monoclinic Pr₂ScRhO₆ (space group P2₁/c)
functional: r²SCAN shifted to the HSE06 gap
refractive index at long wavelengths: 2.19
electronic permittivity: 4.79
refractive index at 589 nm: 2.25
birefringence at long wavelengths: 0.035
birefringence at 589 nm: 0.039
Abbe number: 30

orthorhombic Tl₃NbSe₂S₂ (space group Fmm2)
functional: r²SCAN shifted to the HSE06 gap with spin–orbit coupling
refractive index at long wavelengths: 2.81
electronic permittivity: 7.89
refractive index at 589 nm: 3.20
birefringence at long wavelengths: 0.017
birefringence at 589 nm: 0.046
onset of direct absorption at 1 per μm: 2.45 eV

orthorhombic CdNiF₄ (space group Cmmm)
functional: r²SCAN+U shifted to the HSE06 gap
refractive index at long wavelengths: 1.54
electronic permittivity: 2.38
refractive index at 589 nm: 1.56
birefringence at long wavelengths: 0.030
birefringence at 589 nm: 0.031
Abbe number: 62

monoclinic Li₄Sr₃Si₂N₆ (space group C2/m)
functional: r²SCAN shifted to the HSE06 gap
refractive index at long wavelengths: 2.12
electronic permittivity: 4.50
refractive index at 589 nm: 2.19
birefringence at long wavelengths: 0.068
birefringence at 589 nm: 0.098
Abbe number: 20